{"compound": "(101) face of alpha-cristobalite SiO₂ carrying 4.9 hydroxyls per square nanometre as single silanols", "system": "C atom (in C2H9N2Si; bonded to 3 H and Si; one of 2 alike) of the adsorbed product of the step O-SiMe2(NMe2)* + N2H4 → O-SiMe2(NHNH2)* + HNMe2 (earlier: SiMe2(NMe2)2 binds at O-H and loses NMe2 as HNMe2), at a coverage of 0.61/nm²", "method": "r2SCAN+rVV10", "remark": "the product may have lower forms", "C–H bond length [Å]": 1.09, "C–Si bond length [Å]": 1.85, "vertical distance above the highest heavy atom of the adsorbate-free surface [Å]": 2.6}
{"compound": "reaction 1/2 [NiCl2]2(g) + 3 SiH3CH3(g) → NiSi2(s) + SiCl2(g) + 3 H2(g) + 3 CH4(g)", "method": "RPBE//rev-vdW-DF2", "remark": "this method missed its lab check, putting depositions too far uphill", "ΔE_elec of reaction [eV]": -2.64, "reaction free energy ΔG(T = 200 °C, pi = 1 bar for each gas) [eV]": -4.24, "reaction free energy ΔG(T = 300 °C, pi = 1 bar for each gas) [eV]": -4.57, "reaction free energy ΔG(T = 400 °C, pi = 1 bar for each gas) [eV]": -4.91}
{"compound": "monatomic iodine adsorbed on the (110) facet of NiAl terminated by both Al and Ni after uptake of 7.5 chlorine adatoms per square nanometer", "system": "in-plane cell area 0.94 nm²", "method": "rev-vdW-DF2", "total net Bader charge summed over the adsorbate atoms [e]": -0.44, "work-function difference between the surface with and without the adsorbate [eV]": -0.07, "highest harmonic wavenumber of the adsorbate [cm-1]": 109}
{"compound": "substrate-free alpha-Al₂O₃ film (R-3c corundum) with (01-12) orientation and 10 layers of cations", "system": "indices based on a 4.8 × 4.8 × 13.0 Å unit cell, bare surfaces", "method": "r2SCAN+rVV10", "remark": "not checked against measurements; the k-mesh can miss a band edge", "average ionization potential of the two surfaces [eV]": 6.59, "EA (average of both surfaces) [eV]": 1.73, "computed bandgap (counting any surface states) [eV]": 4.85}
{"compound": "CH₃NH₂* → CH₃* + NH₂* on Ru(10-11)", "method": "rev-vdW-DF2", "remark": "not checked against measurements", "reaction energy for separately adsorbed reactants and products [eV]": -0.82}
{"compound": "gas-phase reaction Pd(acac)2 + H2O → Pd(OH)(acac) + Hacac", "system": "acac: acetylacetonato", "method": "ωB97M-V//PBE0-D3(BJ)", "remark": "not checked against measurements", "ΔH_rxn at 298 K [kJ mol⁻¹]": 172.6, "ΔGr at 298 K and 1 bar [kJ mol⁻¹]": 151, "ΔGr at 500 K and 1 bar [kJ mol⁻¹]": 134, "ΔGr at 700 K and 1 bar [kJ mol⁻¹]": 117}
{"compound": "anatase modification of TiO₂", "system": "film orientation: (101), biaxial strain: -0.5%, SG: C2/m, axes: ideal anatase cell, T: 0 K, single domain, constant strain", "method": "DFT (LDA)", "remark": "the same calculation in r2SCAN+rVV10 missed its lab check", "avg. static dielectric constant κ": 43.7, "out-of-plane static κ": 52.3, "static dielectric constant ε0 in the a direction": 55.1, "static dielectric constant along b": 49.0, "total (ionic + electronic) dielectric constant in the c direction": 27.0}
{"compound": "baddeleyite (ZrO₂)", "system": "fluorine interstitial, total spin moment of 1 μB in the 0 charge state and 0 μB in the -1 charge state, with a metastable structure in the -1 charge state", "method": "HISS", "remark": "the host also self-traps holes; from an extrapolated curve; such barriers missed their lab check, and real ones can be far lower", "classical barrier for hole capture at charge state -1 (configuration-coordinate diagram) [eV]": 0.05}